DFT results

VNi5 in C2/m, (110) surface, 12.5 Å film; MEAM (force field); surface energy γ: 2.19 J/m²
CdZn$_7$S$_7$Se in P3m1, trigonal, neutral oxygen interstitial, 48-atom supercell; DD-RSH-CAM; calculated largest E$_g$ near the Fermi energy: 2.250 eV; calculated HOMO-LUMO gap: 2.250 eV
O1-NiO2 in P-3m1, Au substituting for Ni, 1 in 9; vdW-DF3-opt2; calculated largest E$_g$ near the Fermi energy: 0.622 eV; calculated HOMO-LUMO gap: 0.000 eV
geikielite (MgTiO$_3$) in R-3, rhombohedral, germanium at the oxygen position, 1/24 substitution; HSE06; calculated largest E$_g$ near the Fermi energy: 2.849 eV; calculated HOMO-LUMO gap: 1.772 eV [lab value: undoped MgTiO3 (R-3): band gap 3.7 eV (298 K)]
Ti12HfIn3 in Imm2; r²SCAN; electronic density of states near the Fermi level (within about 0.4 eV): 1.088 states/eV per atom; alloy formation enthalpy from the P63/mmc parent compounds Ti$_3$In and Ti$_3$Hf: 16.12 meV/atom
Pd4PtNiGe3 in P1, neutral Pt-on-Ge antisite (site 3 of 3), 27-atom cell; HSE06; electronic density of states near the Fermi level (within about 0.4 eV): 0.316 states/eV per atom
TaNbMo2As8 in Pm; r²SCAN; atomic volume: 17.6 A^3/atom
AuIn$_2$SnBi in P3m1, trigonal, (11-20) facet, film 9.0 angstroms in thickness; HSE06 (remark: doubtful); electronic density of states near the Fermi level (within about 0.2 eV): 0.327 states/eV per atom
Sc$_5$AsSe$_4$ in Immm, orthorhombic, (100) facet, film 3.8 angstroms in thickness; rev-vdW-DF2 (remark: doubtful: the cell's symmetry or starting geometry may have kept it from a lower structure); work function: 3.53 eV
Fe$_4$Co$_4$Ni$_5$ in I4/m, tetragonal, neutral cobalt vacancy, pure-element reservoirs, 26-atom supercell; r²SCAN; formation enthalpy: 1.82 eV
CuSbSnS$_4$ in Imma, orthorhombic, neutral hydrogen interstitial, 28-atom supercell; r2SCAN+rVV10+SOC; electronic density of states near the Fermi level (within about 0.4 eV): 0.182 states/eV per atom
gamma′-Cu$_3$Al; HISS; electronic density of states near the Fermi level (within about 0.4 eV): 0.226 states/eV per atom